First-principles data

sinoite (Si$_{2}$N$_{2}$O), beryllium interstitial, in the lowest form on its migration path
functional: r2SCAN meta-GGA
remark: a rival form or path lies close; not checked against measurements
trace of the relaxation volume tensor for q = +2, E$_{F}$ at the VBM: -4.1 Å^3
relaxation volume in charge state +2 with the Fermi level at the conduction band minimum: 17.2 Å^3

monoclinic HfO$_{2}$ (P2$_{1}$/c, #14), defect pair of tantalum at the hafnium position and a hydrogen interstitial, in its lowest form at each charge
functional: HSE06 hybrid DFT
remark: the pair may not be bound; not checked against measurements
trace of the relaxation volume tensor for q = +2, E$_{F}$ at the VBM: -2.5 Å^3
relaxation volume in charge state +2 with the Fermi level at the conduction band minimum: -2.4 Å^3
strain derivative of the defect formation energy, dE_f/dε, for biaxial tension in the (001) plane, q = +2, E$_{F}$ at the VBM: 64 meV/%
strain sensitivity of the charged-state formation energy at the VBM, q = +2, uniaxial tensile stress along [100], signed per unit tensile strain: 77 meV/%

zincblende GaAs (F$\bar{4}$3m, #216), palladium interstitial, in the lowest form on its migration path
functional: r2SCAN meta-GGA
remark: a rival form or path lies close; this method missed its lab check
relaxation volume in charge state 0: 15.3 Å^3

α-Al$_{2}$O$_{3}$ (R$\bar{3}$c, #167), defect pair of yttrium at the aluminum position and a vacant oxygen site, in its lowest form at each charge
functional: HSE06 hybrid DFT
remark: not checked against measurements
trace of the relaxation volume tensor for q = +1, E$_{F}$ at the VBM: 9.6 Å^3
relaxation volume in charge state +1 with the Fermi level at the conduction band minimum: 17.8 Å^3

α-quartz GeO2 (P3121), interstitial Fe, in the lowest form on its migration path
functional: HSE06 hybrid DFT
remark: a rival form or path lies close; not checked against measurements
trace of the relaxation volume tensor for q = +2, E$_{F}$ at the VBM: -0.4 Å^3
relaxation volume in charge state +2 with the Fermi level at the conduction band minimum: 17.5 Å^3

Al (Fm$\bar{3}$m, #225), sulfur on an aluminum site at a coherent twin boundary (CTB) on (111)
functional: r²SCAN (VASP)
defect relaxation volume away from the fault, in the bulk-like region: 6.0 Å^3

wurtzite AlN (P63mc), Hf on Al's site next to Y on Al's site, in its lowest form at each charge
functional: HSE06 hybrid DFT
remark: not checked against measurements
trace of the relaxation volume tensor for q = +1, E$_{F}$ at the VBM: 20.2 Å^3
relaxation volume in charge state +1 with the Fermi level at the conduction band minimum: 27.2 Å^3
strain derivative of the defect formation energy, dE_f/dε, for biaxial tension in the (001) plane, q = +1, E$_{F}$ at the VBM: -411 meV/%
rate of change of the formation energy with uniaxial-stress tensile strain along [100], q = +1, Fermi energy at the valence band edge, lowest value over orientations: -147 meV/%
strain coefficient of the formation energy (tension positive) for uniaxial loading along [100] with free lateral relaxation, most positive over orientations, charge +1, Fermi level at E$_{V}$: -145 meV/%

cubic BAs, defect pair of silicon at the arsenic position and silicon at the boron position, in its lowest form at each charge
functional: HSE06 hybrid DFT
remark: not checked against measurements
relaxation volume in charge state 0: 11.5 Å^3
strain derivative of the formation energy in charge state 0 under tensile biaxial strain in the (001) plane: -159 meV/%
rate of change of the formation energy with uniaxial-stress tensile strain along [110], q = 0, lowest value over orientations: -82 meV/%
dE_f/dε for uniaxial stress ∥ [110] (ε > 0 in tension, q = 0, max. over orientations): -74 meV/%

sphalerite-type CdTe, indium at the cadmium position, in its lowest form at each charge
functional: DD-r²SCAN
remark: not checked against measurements
trace of the relaxation volume tensor for q = +1, E$_{F}$ at the VBM: 6.4 Å^3
relaxation volume in charge state +1 with the Fermi level at the conduction band minimum: 19.8 Å^3
strain derivative of the defect formation energy, dE_f/dε, for biaxial tension in the (001) plane, q = +1, E$_{F}$ at the VBM: -11 meV/%
strain sensitivity of the charged-state formation energy at the VBM, q = +1, uniaxial tensile stress along [110], signed per unit tensile strain: -6 meV/%

ZrHfO$_{4}$ (Pc, #7), defect pair of fluorine at the oxygen position and lanthanum at the hafnium position, an ordered alloy, in its lowest form at each charge
functional: HSE06 hybrid DFT
remark: not checked against measurements
trace of the relaxation volume tensor for q = -2, E$_{F}$ at the VBM: 18.4 Å^3
relaxation volume in charge state -2 with the Fermi level at the conduction band minimum: 14.9 Å^3
strain derivative of the defect formation energy, dE_f/dε, for biaxial tension in the (001) plane, q = -2, E$_{F}$ at the VBM: -256 meV/%
strain sensitivity of the charged-state formation energy at the VBM, q = -2, uniaxial tensile stress along [100], signed per unit tensile strain: -40 meV/%

BN (F$\bar{4}$3m, #216), defect pair of magnesium at the boron position and silicon at the boron position, in its lowest form at each charge
functional: HSE06 hybrid DFT
remark: not checked against measurements
trace of the relaxation volume tensor for q = +1, E$_{F}$ at the VBM: 16.5 Å^3
relaxation volume in charge state +1 with the Fermi level at the conduction band minimum: 17.0 Å^3
lower bound over defect orientations of the formation energy change per unit tensile biaxial strain in the (001) plane, charge +1, Fermi level at VBM: -660 meV/%
largest (most positive) strain derivative of the formation energy among defect orientations, (001) biaxial tension, charge state +1, Fermi level at the valence band maximum: -622 meV/%
rate of change of the formation energy with uniaxial-stress tensile strain along [110], q = +1, Fermi energy at the valence band edge, lowest value over orientations: -347 meV/%
strain coefficient of the formation energy (tension positive) for uniaxial loading along [110] with free lateral relaxation, most positive over orientations, charge +1, Fermi level at E$_{V}$: -281 meV/%

4H-SiC, defect pair of aluminum at the silicon position and boron at the silicon position, in its lowest form at each charge
functional: r2SCAN meta-GGA
remark: the pair may not be bound; not checked against measurements
trace of the relaxation volume tensor for q = -2, E$_{F}$ at the VBM: -2.3 Å^3
relaxation volume in charge state -2 with the Fermi level at the conduction band minimum: -3.0 Å^3
strain derivative of the defect formation energy, dE_f/dε, for biaxial tension in the (001) plane, q = -2, E$_{F}$ at the VBM: 125 meV/%
rate of change of the formation energy with uniaxial-stress tensile strain along [100], q = -2, Fermi energy at the valence band edge, lowest value over orientations: 46 meV/%
strain coefficient of the formation energy (tension positive) for uniaxial loading along [100] with free lateral relaxation, most positive over orientations, charge -2, Fermi level at E$_{V}$: 55 meV/%